First-principles data

## a-TiO2 with an OH site density of 4.1 sites/nm², reaction C5H13O3Si* + H2 → C5H14O3Si + H* at a full inhibitor layer of trimethoxy(propyl)silane (bound by Si(nPr)(OMe)3 + H* → SiC5H13O2* + CH4O; 2.0 per nm²), 1.46 nm² cell
rev-vdW-DF2//r2SCAN+rVV10 results
remark: r2SCAN+rVV10 missed its lab check on layers' densities and losses; one patch of a glass that a learned potential made
transition-state energy relative to the adsorbed state: 1.85 eV
transition-state energy relative to the separated reactants: 1.78 eV
ΔE_r for forming the adsorbed products from the non-interacting reactants: 1.58 eV
reaction energy from the separated reactants to the separated products: 2.53 eV
E_des of the gaseous product: 0.95 eV

## non-crystalline In–Ga–Zn oxide with [In]:[Ga]:[Zn] = 5:1:6, Ga atom (neighbours O at 1.82, 1.90, 1.94 and 1.96 Å; H at 1.78 Å; nearest metal Zn at 3.11 Å; 1.78 Å from the defect) at interstitial H (charge 0; as H on metal; nearest metals Ga at 1.8 Å, Zn at 2.6 Å, Zn at 2.7 Å, Ga at 2.7 Å and In at 3.1 Å)
LAK on r2SCAN geometries results
remark: a learned potential made the glass; the isotropic part lacks core polarization; this form is never the stable one in HSE06
⁶⁹Ga Fermi-contact hyperfine constant: -156 MHz
smallest-magnitude principal value of the ⁶⁹Ga hyperfine tensor: -129 MHz
principal ⁶⁹Ga hyperfine coupling constant of intermediate magnitude: -167 MHz
largest-magnitude principal component of the gallium-69 hyperfine interaction: -171 MHz

## ScNi2In (Fm-3m)
r2SCAN + Boltzmann transport results
remark: this method missed its lab check
electron-phonon resistivity ρ_e-ph at T = 295 K: 14.7 μΩ·cm
electron-phonon resistivity ρ_e-ph at T = 373 K: 18.8 μΩ·cm
electron-phonon resistivity ρ_e-ph at T = 673 K: 34.3 μΩ·cm

## Si3N4, recoiling Si atom, β-Si3N4 structure, bonded to 4 N, 182-atom cell at 0 K, kicked along [0.23 0.03 -0.26 1], 60° from pointing at a bonded neighbour, on a line that passes 1.2 Å from the N atom 3.4 Å ahead, one trajectory after a recoil of 35.7 eV
r2SCAN molecular dynamics results
ΔE_pot at 38.14 fs (relative to the pristine crystal): 26.58 eV
ΔE_pot at 55.08 fs (relative to the pristine crystal): 27.49 eV
ΔE_pot at 83.48 fs (relative to the pristine crystal): 26.45 eV
ΔE_pot at 124.28 fs (relative to the pristine crystal): 25.46 eV
ΔE_pot at 186.68 fs (relative to the pristine crystal): 22.24 eV
ΔE_pot at 275.79 fs (relative to the pristine crystal): 21.59 eV